Calculated properties

HfO$_{2}$:Al,Y (P21/c monoclinic), Al on 3.12% and Y on 3.12% of cation sites, compensating vacancies on 1.56% of O sites, zero pressure, one Hf$_{30}$AlYO$_{63}$ SQS by r²SCAN+rVV10 -> average AIM (Bader) charge of Al 2.59 e, average AIM (Bader) charge of Hf 2.72 e, average AIM (Bader) charge of Y 2.24 e, average AIM (Bader) charge of O -1.37 e